Simulation summary

The reaction Mo(CO)6 → Mo(CO)5* + CO* at a full inhibitor layer of butanethiol (bound by BuSH → C4H9S* + ½ H2; 5.9 per nm²) on clean molybdenum (110) surface (1.54 nm² supercell) was studied in optB88-vdW//r2SCAN+rVV10 (remark: not checked against measurements; a higher saddle may lie on the way; the inhibitors move aside, over an unknown barrier; the top is only an upper limit; the top may be a constrained point on the way into the layer), where its apparent activation energy relative to the separated reactants equals 1.97 eV and its shift of the transition-state energy by the inhibitor, inhibited less uninhibited surface, each at its best site equals 6.28 eV.